Calculations on Sb2AlP2As (space group P-3m1) with PET-OMAD-S (machine-learned potential) (remark: without LO-TO splitting) yield a top optical phonon of 245 cm-1.